Simulation summary

triclinic AgS2Sb (P-1), V_Sb^0, 32-atom cell, from the pure elements by TPSS (remark: doubtful: it includes the strain energy of another functional's geometry) -> E_form 1.77 eV
WC-type CMo, Gd_Mo, 1 in 18 by hybrid DFT (HSE06) -> N(E) within ~0.4 eV of E_F 0.241 states/eV per atom, spin polarisation near the Fermi level -5.50 %, net magnetic moment of the simulation cell (spin only) 8.208 Bohr magnetons, largest local magnetic moment (spin contribution) 6.984 Bohr magnetons
rhombohedral O5Sc2Zn2 (R3m), Hf_Sc (5-fold site), 1 in 8 by DFT (r2SCAN) -> unit cell dimension a 3.355 Å, c 34.10 Å, average distance from the dopant site to its 5 nearest neighbors 2.006 Å, change in average atomic volume 0.930 %
rhombohedral Al7Ta6 (R-3m) by PET-OMat-S (machine-learned potential) -> elastic modulus C44 70.72 GPa, VRH Poisson's ratio 0.265, longitudinal wave speed c_L in a polycrystal 5.175 km/s, polycrystalline shear wave velocity 2.925 km/s, Debye temperature derived from elastic moduli 381.9 K